Computed values

Compound  Symmetry  Method  Result
In3Ga4Sn4  No. 38  r²SCAN  mean atoms-in-molecules (AIM) basin volume for In 24.7 Å^3; mean atoms-in-molecules (AIM) basin volume for Ga 20.3 Å^3; mean atoms-in-molecules (AIM) basin volume for Sn 27.4 Å^3
Ti3Fe2Be  No. 123  r²SCAN  mean atoms-in-molecules (AIM) basin volume for Ti 10.1 Å^3; mean atoms-in-molecules (AIM) basin volume for Fe 16.7 Å^3; mean atoms-in-molecules (AIM) basin volume for Be 12.3 Å^3
K2RhAgH6  P-3m1  r²SCAN  mean atoms-in-molecules (AIM) basin volume for K 22.8 Å^3; mean atoms-in-molecules (AIM) basin volume for Rh 16.7 Å^3; mean atoms-in-molecules (AIM) basin volume for Ag 26.1 Å^3; mean atoms-in-molecules (AIM) basin volume for H 10.3 Å^3
YZr4Ru5  No. 123  r²SCAN  mean atoms-in-molecules (AIM) basin volume for Y 14.3 Å^3; mean atoms-in-molecules (AIM) basin volume for Zr 13.0 Å^3; mean atoms-in-molecules (AIM) basin volume for Ru 22.3 Å^3
MgPtGe2  No. 63  r²SCAN  mean atoms-in-molecules (AIM) basin volume for Mg 6.4 Å^3; mean atoms-in-molecules (AIM) basin volume for Pt 25.5 Å^3; mean atoms-in-molecules (AIM) basin volume for Ge 19.0 Å^3
Na2Rh2GeSe6  No. 12  r²SCAN  mean atoms-in-molecules (AIM) basin volume for Na 10.1 Å^3; mean atoms-in-molecules (AIM) basin volume for Rh 15.4 Å^3; mean atoms-in-molecules (AIM) basin volume for Ge 13.5 Å^3; mean atoms-in-molecules (AIM) basin volume for Se 30.2 Å^3
BiSb3Te6  R3m  r²SCAN+rVV10  mean atoms-in-molecules (AIM) basin volume for Bi 26.9 Å^3; mean atoms-in-molecules (AIM) basin volume for Sb 25.8 Å^3; mean atoms-in-molecules (AIM) basin volume for Te 38.3 Å^3
Ca3Au2  R-3  r²SCAN  mean atoms-in-molecules (AIM) basin volume for Ca 16.6 Å^3; mean atoms-in-molecules (AIM) basin volume for Au 44.3 Å^3